First-principles data

* Au3NaTe4Ti (P-43m): GGA-PBEsol heat of formation -0.4 eV per atom
* Hf2RhV3 (R-3m): GGA-PBEsol heat of formation -0.4 eV per atom
* AuP3Si2 (Imm2): MACE-MPA-0 (machine-learned potential) heat of formation -0.1 eV per atom
* O4Zn2Zr (Pbam): SevenNet-l3i5 (machine-learned potential) heat of formation -2.2 eV per atom
* BrClFr (C2/m): r²SCAN heat of formation -1.6 eV per atom
* CsO4RbY2 (P-6m2): r²SCAN heat of formation -2.9 eV per atom
* Be3CdSe6Zn2 (P3m1): OFR2 heat of formation -0.7 eV per atom
* O8Rb2Se2Sr (R-3m): MACE-MPA-0 (machine-learned potential) heat of formation -1.7 eV per atom
* La2Au4ZnCd3 (C222): r²SCAN+D3(BJ)-ATM heat of formation -0.6 eV per atom
* Ge2Ir (I4/mcm): MS-PBEl heat of formation -0.2 eV per atom
* Sn4SiGe3 (R3m): PET-OMat-S (machine-learned potential) heat of formation 0.1 eV per atom
* Al2Ga4InN7 (R3m): PET-MAD-S 1.6 (machine-learned potential) heat of formation -0.5 eV per atom
* CuIn3La (I4mm): LDA heat of formation -0.4 eV per atom
* Al5Ni2Ru3 (P4/mmm): optB88-vdW heat of formation -0.7 eV per atom
* ZrNb3C2N2 (Pmmm): r²SCAN heat of formation -1.1 eV per atom
* Pb3Se2Te2Zn (R-3m): GGA-PBEsol heat of formation -0.4 eV per atom